{"formula": "Au2CsP", "sg": "Cmcm", "case": "(0 1 0) face, 7.2 Å thick layer", "xc": "DFT (PBEsol)", "valence band maximum below the vacuum level [eV]": 3.33}